First-principles data

According to DFT-r2SCAN, Mo3Co2AsN in No. 227 has a shear elastic modulus of 125 GPa and a Young's modulus of 327 GPa.

According to r²SCAN+U, HgFe16Ge7O32 in No. 8 has a density ρ of 5.74 g/cm^3 and a signed distance to the hull of all other phases (positive above) of 45 meV/atom.